DFT results

Calculations on a-Ta0.71Ti0.17Ge0.12O2.355 with r2SCAN+rVV10 (remark: a learned potential made the glass) yield a mass density (ρ) of 6.47 g cm⁻³.

Calculations on amorphous Si72Ta28 oxynitride with 8% N with a learned potential yield a mass density (ρ) of 3.639 g cm⁻³, a number density n of 64.748 atoms/nm³ and an average cation CN of 4.294.